Computed values

formula & method & conduction band offset E$_c$(Si$_{0.3125}$Ge$_{0.65625}$Sn$_{0.03125}$) − E$_c$(Ge) [eV] & valence band offset E$_v$(Ge) − E$_v$(Si$_{0.3125}$Ge$_{0.65625}$Sn$_{0.03125}$) [eV] & calculated energy gap of Ge [eV] & calculated energy gap of Si$_{0.3125}$Ge$_{0.65625}$Sn$_{0.03125}$ [eV] \\
\hline
Ge/Si$_{0.3125}$Ge$_{0.65625}$Sn$_{0.03125}$ heterojunction grown on Ge(001) & HSE06+SOC & -0.101 & 0.172 & 0.716 & 0.786 \\